| Compound | Case | Functional | Remark | sum of Hf atomic spin populations [electrons] | sum of O atomic spin populations [electrons] | sum of Si atomic spin populations [electrons] |
|---|---|---|---|---|---|---|
| ferroelectric orthorhombic hafnium oxide | defect pair of an O vacancy defect and Si on the Hf site (Vac_O–Si_Hf), +1 charge state, spin-1/2, at the O site with 4 Hf neighbors at an average distance of 2.18 Å, near-C1 symmetry | r²SCAN on HSE06 geometries | the electron may be partly the host's own | 0.68 | 0.32 | 0.00 |